First-principles data

HSE06@PBE run on PtZrSSe3, sheet, -1.5% biaxial strain in its plane (remark: doubtful) finished: IP = 5.6 eV
GGA-PBEsol run on Al2NP in P3m1, ε_biax = +2.4% in the (10-10) plane (remark: without LO-TO splitting) finished: highest Γ-point phonon frequency = 612 cm^-1
GGA-PBEsol run on CaY2Se4 in Fd-3m finished: D_calc = 4.242 g cm⁻³, mean nearest-neighbour distance = 2.806 Å, cell parameter a = 11.87 Å, Ca-site bond length averaged over the 4 nearest neighbours = 2.790 Å [observed: CaY2Se4 (Yb3Se4 type): density = 4.47 g/cm³ (X-ray)]
GGA-PBE run on Hf2SiNb2N5 in Immm finished: ΔEf = -1.0 eV atom⁻¹
PET-OMAD-S (machine-learned potential) run on YScGaN3 in P3m1 finished: lowest optical-branch frequency at the BZ center (negative for an imaginary mode) = 93.83 cm^-1
rev-vdW-DF2 run on InAlN2 in R-3m finished: ΔEf = -0.5 eV atom⁻¹
LDA run on AlSc2N3 in Immm finished: B0 = 233 GPa
HSE06@PBE run on NbTaO5 in P2/m finished: calculated E_gap = 3.6 eV
LAK run on V4BiLiO12 in P-1, at 7.5 GPa (remark: doubtful) finished: average electron effective mass = 2.61 mₑ
GGA-PBEsol run on beta-Li2SO4, -0.75% axial strain in the [010] direction finished: elastic strain energy = 0.108 meV per atom, uniaxial stress (tension positive) = -0.386 GPa
r²SCAN run on TiScN2 in Pmmn, +2% axial strain in the [010] direction finished: D(E) averaged from about 0.2 eV below to about 0.2 eV above EF = 0.305 states/eV per atom
GGA-PBE run on Ta2VTi2C5 in R-3m, ε_biax = -1.5% in the (0001) plane finished: D(E) averaged from about 0.2 eV below to about 0.2 eV above EF = 0.323 states/eV per atom, elastic strain energy = 8.972 meV per atom, ⟨σ∥⟩ (tension positive) = -9.390 GPa
MACE-MPA-0 (machine-learned potential) run on YInGa2O6 in R3 finished: ΔEf = -2.3 eV atom⁻¹
PET-OMat-S (machine-learned potential) run on NaZrS2 in R3m finished: ΔEf = -1.5 eV atom⁻¹
MACE-MPA-0+D3(BJ) (machine-learned potential) run on NbTaNa2O6 in R-3 finished: elastic stiffness coefficient c11 = 264.3 GPa, elastic stiffness coefficient c12 = 84.56 GPa, elastic stiffness coefficient c13 = 87.12 GPa, elastic stiffness coefficient c33 = 235.1 GPa, elastic stiffness coefficient c44 = -0.15 GPa
GGA-PBE run on FeMgF4 in Cmmm, -0.75% axial strain in the [001] direction finished: cell volume per atom = 12 Å^3/atom
GGA-PBEsol run on ZnSiN2 in R3m finished: directional harmonic mean hole mass ⟨1/mh*⟩⁻¹ = 0.565 mₑ
PBEsol0 run on ScBi2FeO6 in R3, +2.25% shear strain between [11-20] and [0001] (remark: not the ground state) finished: calculated E_gap = 4.2 eV
PBE+D3(BJ) run on GeO2 in I41/amd finished: ΔEf = -1.6 eV atom⁻¹ [observed: GeO2 (phase not stated): formation enthalpy = -1.86 eV/atom (298 K)]
revPBE run on Al2AgTi in P4/mmm, at 6 GPa finished: D(E) averaged from about 0.2 eV below to about 0.2 eV above EF = 0.475 states/eV per atom, ⟨vF⟩ = 4.611 10⁵ m/s
GGA-PBE run on LaAlH6 in R-3m finished: lowest optical-branch frequency at the BZ center (negative for an imaginary mode) = -121.6 cm^-1
GGA-PBE run on TiSi3Ge4 in P-43m finished: lowest optical-branch frequency at the BZ center (negative for an imaginary mode) = 76.90 cm^-1
r²SCAN run on Pb2Fe3Mn3 in P-6m2, at the lattice parameters of Mn3Fe3Sn2 finished: calculated E_gap = 0.0 eV
GGA-PBE run on PdTiSi2 in Pmn21, ε_biax = -1.5% in the (001) plane finished: D(E) averaged from about 0.2 eV below to about 0.2 eV above EF = 0.417 states/eV per atom, elastic strain energy = 5.194 meV per atom, ⟨σ∥⟩ (tension positive) = -3.931 GPa
r²SCAN run on Al2FeLaO6 in R32 (remark: not the ground state) finished: directional harmonic mean hole mass ⟨1/mh*⟩⁻¹ = 1.363 mₑ, maximum local spin moment = 4.061 μ_B
PBEsol+D3(BJ) run on Al3AsBi2 in P3m1 finished: cell volume per atom = 28 Å^3/atom
rSCAN run on Pd3As in I-4, ε_biax = +2% in the (001) plane finished: D(E) averaged from about 0.4 eV below to about 0.4 eV above EF = 0.419 states/eV per atom
PET-MAD-S 1.6 (machine-learned potential) run on Zn3HgS2Te2 in P3m1, ε_biax = -2% in the (0001) plane finished: cell volume per atom = 25 Å^3/atom
PET-MAD-S 1.6 (machine-learned potential) run on WC in P63mc, at the lattice parameters of WN finished: B0 = 329 GPa [observed: unstrained WC (WC-type (Bh), P-6m2): bulk modulus = 384 GPa (given as compressive modulus)]
PBE0@PBE run on In2O3 in C2/c finished: calculated E_gap = 3.3 eV [observed: In2O3 (bixbyite): band gap = 2.7 eV (approximate, at zone centre, ARPES)]
GGA-PBEsol run on LaSc2S4I in P4/mmm, -1% uniaxial strain along [100] finished: calculated smallest direct gap = 0.678 eV
GGA-PBEsol run on TiZrSiGe in Pm, at 12 GPa finished: D(E) averaged from about 0.2 eV below to about 0.2 eV above EF = 0.248 states/eV per atom